formula	space group	case	theory	remark	electron band mass [m_0]
InAsSSe2	P3m1	-	r2SCAN meta-GGA	-	0.21
GaNa2H5	P4/mmm	-	N12	-	0.39
strontium dioxide	I4/mmm	9 GPa	MVS	-	0.56
Cs4MgAs2	R-3m	-	GGA-PBEsol	-	0.24
Zn3HgMgSe5	Imm2	-	GGA-PBEsol	-	0.08
TiZrCa2O6	P4/mmm	-	GGA-PBEsol	doubtful	0.65
H4MnO2Cl2	C2/m	+3% strain applied along the [001] axis	GGA-PBEsol	not the ground state; doubtful	2.41
RuN3O3I	P6_3mc	using the RuN3O3Br cell parameters	rVV10	doubtful	4.99